Simulation summary

Compound  Case  Method  Remark  Result
aqueous cleavage of the Si-H bond of Si-H at a corner of a ten-atom cage cut from silicon and capped with H, as on a (111) face (a cluster model of silicon) by HF  3 extra explicit H2O, [etchant] = 1 M, direct route, no adduct  ωB97M-V/C-PCM//B3LYP-D4  this method missed its lab check  largest free energy barrier at 25 °C measured from the reactants or any preceding minimum 135.3 kJ mol⁻¹; log10 k (Eyring, per bond, k in s⁻¹, 25 °C, 1 M etchant) -10.9
ferroelectric orthorhombic HfO2  oxygen divacancy, most stable configuration of each charge state  DFT-r2SCAN  the supercell may bias an open shell's anisotropy; not checked against measurements  lowest principal value of the defect elastic dipole, q = +1, Fermi energy at the valence-band maximum (expansion positive) -5.4 eV; intermediate principal double-force moment of the defect (elastic dipole, positive = expansive), charge +1, Fermi level at the top of the valence band -3.5 eV; largest principal value of the elastic dipole tensor in charge state +1 with the Fermi level at the VBM (positive for lattice expansion) -2.6 eV